According to rev-vdW-DF2, TlCdO2F (R-3m) has a ρ of 8.06 g/cc and an energy relative to competing phases of 72 meV per atom. At the DFT-PBE level, 10H-SiC (P3m1) shows a ρ of 3.17 g/cc, an energy relative to competing phases of -204 meV per atom and a cohesive energy (E_coh) of 6.41 eV/atom. Experimentally, SiC (2H wurtzite, P63mc) has a density of 3.2 g/cm³ (single crystal, X-ray density, X-ray diffraction). Experimentally, SiC (phase not stated) has a cohesive energy of 6.34 eV per atom. At the r²SCAN+U level, Ca4MnO5 (Immm) shows a ρ of 3.72 g/cc and an energy relative to competing phases of 16 meV per atom. According to r²SCAN+rVV10, Mn5Co3Si2 (I4_1md) has a ρ of 7.08 g/cc, a cohesive energy (E_coh) of 4.53 eV/atom and a density of states at the Fermi level of 0.39 per eV per atom. At the DFT-r2SCAN level, CuRhO(AsO4) (C2/c) shows a ρ of 5.83 g/cc and a cohesive energy (E_coh) of 4.31 eV/atom. According to r²SCAN+rVV10, Rb2MgSiS4 (Fddd) has a ρ of 2.61 g/cc, an energy relative to competing phases of 12 meV per atom and a cohesive energy (E_coh) of 3.98 eV/atom. At the DFT-r2SCAN level, LaPtBi (P6_3mc) shows a ρ of 11.30 g/cc, an energy relative to competing phases of 82 meV per atom, a cohesive energy (E_coh) of 5.05 eV/atom and a density of states at the Fermi level of 0.13 per eV per atom. At the r²SCAN+rVV10 level, Ag2HgCl6 (I4_1/amd) shows a ρ of 3.71 g/cc, a cohesive energy (E_coh) of 2.21 eV/atom and a density of states at the Fermi level of 0.287 per eV per atom. According to DFT-r2SCAN, YB (Cmcm) has a ρ of 4.48 g/cc, an energy relative to competing phases of 17 meV per atom, a cohesive energy (E_coh) of 5.61 eV/atom and a density of states at the Fermi level of 0.60 per eV per atom. According to DFT-r2SCAN, OsO2 (C2/m) has a ρ of 11.69 g/cc, an energy relative to competing phases of 94 meV per atom, a cohesive energy (E_coh) of 5.55 eV/atom and a density of states at the Fermi level of 0.04 per eV per atom. When OsO2 (P42/mnm) is measured, the density is 11.37 g/cm³ (single crystal) and the cohesive energy is 5.47 eV per atom (heats of formation). According to r²SCAN+rVV10, Ti5Sn2S12 (P2/m) (no spin) has a ρ of 3.52 g/cc and a cohesive energy (E_coh) of 4.87 eV/atom. At the DFT-r2SCAN level, Ag2SrTa2O7 (C2/m) shows a ρ of 7.58 g/cc, an energy relative to competing phases of 28 meV per atom and a cohesive energy (E_coh) of 6.09 eV/atom. At the DFT-r2SCAN level, chalcopyrite BeSnP2 shows a ρ of 3.96 g/cc and an energy relative to competing phases of 4 meV per atom. At the DFT-r2SCAN level, LuScCo4Al2 (P4/mmm) shows a ρ of 7.61 g/cc, an energy relative to competing phases of 51 meV per atom, a cohesive energy (E_coh) of 4.65 eV/atom and a density of states at the Fermi level of 0.39 per eV per atom. According to DFT-r2SCAN, KSbO3 (P-31m) has a ρ of 4.18 g/cc, an energy relative to competing phases of 129 meV per atom and a cohesive energy (E_coh) of 4.04 eV/atom. At the DFT-PBE level, LiScNiGe (F-43m) shows a ρ of 5.47 g/cc, an energy relative to competing phases of 2 meV per atom and a cohesive energy (E_coh) of 4.18 eV/atom. According to DFT-r2SCAN, ordered CsTa0.5Nb0.5O3 (C2/m) has a ρ of 5.93 g/cc and a cohesive energy (E_coh) of 6.06 eV/atom. At the DFT-r2SCAN level, AgCrTiS4 (Imma) shows a ρ of 4.14 g/cc, an energy relative to competing phases of 4 meV per atom and a cohesive energy (E_coh) of 4.33 eV/atom. According to r²SCAN+U, NaTi2VO6 (C2/m) has a ρ of 3.87 g/cc and an energy relative to competing phases of 12 meV per atom. At the DFT-r2SCAN level, CsPaS3 (P6_3/mmc) shows a ρ of 4.71 g/cc, an energy relative to competing phases of 10 meV per atom and a cohesive energy (E_coh) of 5.02 eV/atom. At the r²SCAN+rVV10 level, KWOF2 (I2_12_12_1) shows a ρ of 6.54 g/cc and a cohesive energy (E_coh) of 4.91 eV/atom. According to DFT-r2SCAN, Mg5Mn2O8 (Immm) has a ρ of 3.98 g/cc, an energy relative to competing phases of 29 meV per atom and a cohesive energy (E_coh) of 5.18 eV/atom. According to r²SCAN+D4, SCl4 (P2_1/m) has a ρ of 2.14 g/cc and an energy relative to competing phases of 28 meV per atom. At the r²SCAN+D4 level, SbCl3F6 (P2/c) shows a ρ of 3.24 g/cc and an energy relative to competing phases of -3 meV per atom.